Computed values

r²SCAN predicts that HfTiNiSi3 (Pm) has a volume of 14.8 Å^3/atom.
r2SCAN+SOC predicts that an intermetallic Ti6VRh5(0 1 0) slab (Cmmm) (19.3 Å film) has a workfunction of 4.43 eV.
r2SCAN+D3(BJ) predicts that a neutral S vacancy (site 7 of 7) in TaW3S7Te (P3m1) (36-atom cell, from the pure elements) has an E_form of 3.12 eV.
r2SCAN+rVV10 predicts that Se substituting for Te in Bi2O2Te (I4/mmm) (1 in 5) has a substitution energy E_sub of -0.38 eV.
HSE predicts that the (11-20) surface of cesium rubidium lanthanum oxide (CsRbLa2O4) (P-6m2) (9.3 Å film) has a calculated smallest valence-to-conduction band gap at the same k-point of 2.494 eV.
r²SCAN gives the (010) surface of Cr2O3 (Immm) (7.7 Å film) (remark: not the ground state) a maximum spin magnetic moment on a single atom of 2.914 Bohr magnetons.
rev-vdW-DF2 predicts that a neutral Ti vacancy defect (VTi) in intermetallic TiRhCo2 (P4/mmm) (32-atom cell, from the pure elements) (remark: doubtful: it includes the strain energy of another functional's geometry) has an E_form of 4.42 eV.
GGA-PBEsol gives neutral antisite Ta on the Si sublattice (TaSi) (site 1 of 2) in ScSi2TaO8 (I-4) (24-atom cell) a total spin magnetic moment of the cell of 1 Bohr magnetons and a maximum spin magnetic moment on a single atom of 0.231 Bohr magnetons.
PET-OMAD-S (machine-learned potential) predicts that Cd at the Pd position (CdPd) (13-fold site) in palladium tin arsenide (Pd8SnAs2) (P-1) (1 in 24) has a substitution energy E_sub of 0.02 eV.
TPSS predicts that neutral antisite Ru on the Si sublattice (RuSi) (11-fold site) in Ru2Ni5Ge2Si2 (P3m1) (33-atom cell, from the pure elements) (remark: doubtful: it includes the strain energy of another functional's geometry) has an E_form of 2.95 eV.
GGA-PBEsol predicts that the (100) surface of LaSc2Rh9 (C2/m) (12.6 Å film) has an average DOS within approximately ±0.2 eV of the Fermi level of 1.035 states/eV per atom.
r²SCAN predicts that cesium copper hafnium fluoride (Cs2Cu3HfF12) (R-3m) (remark: not the ground state) has a maximum spin magnetic moment on a single atom of 0.797 Bohr magnetons.